Simulation summary

| Compound | Space group | Functional | Result |
|---|---|---|---|
| monoclinic GaPtSr2 | No. 11 | DFT (r2SCAN) | average Sr Bader charge 1.31 e; average Pt Bader charge -1.87 e; average Ga Bader charge -0.74 e |
| monoclinic As4Ca3Cr3O16 | No. 14 | r²SCAN+U | average Ca Bader charge 1.67 e; average Cr Bader charge 1.50 e; average As Bader charge 2.81 e; average O Bader charge -1.30 e |
| cubic FeTiZn4 | No. 216 | DFT (r2SCAN) | average Ti Bader charge 1.22 e; average Fe Bader charge 0.00 e; average Zn Bader charge -0.30 e |
| orthorhombic AsY2Zn | No. 38 | DFT (r2SCAN) | average Y Bader charge 1.52 e; average Zn Bader charge -1.24 e; average As Bader charge -1.81 e |
| orthorhombic Mg2PdSn | No. 59 | DFT (r2SCAN) | average Mg Bader charge 1.56 e; average Pd Bader charge -1.77 e; average Sn Bader charge -1.35 e |
| orthorhombic CuK2P | No. 63 | r²SCAN+rVV10 | average K Bader charge 0.74 e; average Cu Bader charge -0.11 e; average P Bader charge -1.36 e |
| tetragonal CaIn5Mg | No. 123 | DFT (r2SCAN) | average Ca Bader charge 1.31 e; average Mg Bader charge 1.49 e; average In Bader charge -0.56 e |
| Pb2LaF11 | Ibam | DFT (r2SCAN) | average Pb Bader charge 2.59 e; average La Bader charge 2.45 e; average F Bader charge -0.69 e |
| triclinic Co3La2O9Sr | No. 1 | r²SCAN+U | average Sr Bader charge 1.63 e; average La Bader charge 2.17 e; average Co Bader charge 1.67 e; average O Bader charge -1.22 e |
| orthorhombic Ba5F2N4Nb | No. 38 | DFT (r2SCAN) | average Ba Bader charge 1.35 e; average Nb Bader charge 2.23 e; average N Bader charge -1.74 e; average F Bader charge -0.88 e |
| orthorhombic Co2PPd | No. 63 | DFT (r2SCAN) | average Co Bader charge 0.25 e; average Pd Bader charge -0.15 e; average P Bader charge -0.36 e |
| orthorhombic Al2AuMg8 | No. 71 | DFT (r2SCAN) | average Mg Bader charge 1.41 e; average Au Bader charge -4.14 e; average Al Bader charge -3.57 e |